Simulation summary

Ba3Lu2O7 in I4/mmm, #139; r²SCAN; avg. Bader charge (Ba): 1.56 e; avg. Bader charge (Lu): 2.20 e; avg. Bader charge (O): -1.30 e
Hf3Zn2Al3 in Cmcm; r²SCAN; avg. Bader charge (Hf): 1.21 e; avg. Bader charge (Zn): -1.93 e; avg. Bader charge (Al): 0.08 e
VPt6Sn in P4/mmm, #123; r²SCAN; avg. Bader charge (V): 1.45 e; avg. Bader charge (Pt): -0.44 e; avg. Bader charge (Sn): 1.19 e
LiLaBi in P63/mmc; r²SCAN+rVV10; avg. Bader charge (Li): 0.84 e; avg. Bader charge (La): 1.24 e; avg. Bader charge (Bi): -2.08 e
Cr2TeO6 in P42/mnm; r²SCAN+U; avg. Bader charge (Cr): 1.94 e; avg. Bader charge (Te): 3.46 e; avg. Bader charge (O): -1.22 e
LaZn2Al in Amm2; r²SCAN; avg. Bader charge (La): 1.28 e; avg. Bader charge (Zn): -0.60 e; avg. Bader charge (Al): -0.07 e
C18H17ClN2O2 in P-1, #2; r²SCAN+rVV10; avg. Bader charge (C): 0.18 e; avg. Bader charge (H): 0.06 e; avg. Bader charge (O): -1.02 e; avg. Bader charge (N): -0.96 e; avg. Bader charge (Cl): -0.26 e
LaCu4Au in F-43m, #216; r²SCAN; avg. Bader charge (La): 1.44 e; avg. Bader charge (Cu): -0.16 e; avg. Bader charge (Au): -0.80 e
Pd3Ag4 in Immm, #71; r²SCAN; avg. Bader charge (Pd): -0.15 e; avg. Bader charge (Ag): 0.11 e
BaMgPtGe2 in I-4m2, #119; r²SCAN; avg. Bader charge (Ba): 1.24 e; avg. Bader charge (Mg): 1.56 e; avg. Bader charge (Pt): -1.19 e; avg. Bader charge (Ge): -0.80 e
ScZn2In in P4/mmm; r²SCAN; avg. Bader charge (Sc): 1.43 e; avg. Bader charge (Zn): -0.47 e; avg. Bader charge (In): -0.48 e
BaNiF4 in Cmc2_1, #36; r²SCAN+U; avg. Bader charge (Ba): 1.74 e; avg. Bader charge (Ni): 1.48 e; avg. Bader charge (F): -0.81 e